solid La(C13H23)3 (C13H23 has SMILES C=C(C=C([CH2-])C(C)(C)C)C(C)(C)C) (molecular crystal, space group P-1, 2 formula units per primitive cell) was studied in rev-vdW-DF2, where its average La–C bond length equals 2.887 Å, its shortest nonbonded H...H distance between molecules equals 2.22 Å, its closest intermolecular C···H contact equals 2.82 Å and its shortest nonbonded C...C distance between molecules equals 3.64 Å. Within rev-vdW-DF2, solid La(C11H17)3 (C11H17 has SMILES CCc1c(C)c(C)[c-](C)c1C) (P-1 phase, molecular solid, 2 formula units in each primitive cell) is found to have an average La–C bond length of 2.919 Å, a shortest nonbonded H...H distance between molecules of 2.12 Å, a shortest nonbonded C...C distance between molecules of 3.40 Å and a closest intermolecular C···H contact of 2.86 Å.